A-La₂O₃, Fe_La, charge +1, spin 3, about Cs symmetry, nucleus: La with 7 O at 2.33 to 2.71 Å, 3.38 Å from the atom with the most spin | PBEsol on HSE06 geometries (remark: not a gapped ground state in this method) | net spin within the atom's Voronoi cell: 0.005 electrons
rutile SnO2 in P42/mnm, Zn on Sn's site, charge -1, spin 1/2, about Cs symmetry, nucleus: Sn with 6 O at 2.01 to 2.08 Å, 4.69 Å from the atom with the most spin | PBEsol on HSE06 geometries | net spin within the atom's Voronoi cell: -0.001 electrons
sinoite (Si₂N₂O), Bi_Si, charge -2, spin 1/2, about C1 symmetry, nucleus: Si with 1 O at 1.63 Å and 3 N at 1.64 to 1.79 Å, 2.95 Å from the atom with the most spin | HSE (remark: this charge is never the stable one) | net spin within the atom's Voronoi cell: 0.008 electrons | s-projected spin magnetization within the atom's PAW sphere: -0.001 electrons | integrated p spin density inside the atomic PAW sphere: -0.003 electrons
monoclinic ZrO₂ in P2₁/c, Os_Zr, charge +1, spin 3/2, about C1 symmetry, nucleus: Zr with 7 O at 2.04 to 2.25 Å, 3.22 Å from the atom with the most spin | PBEsol on HSE06 geometries | net spin within the atom's Voronoi cell: 0.007 electrons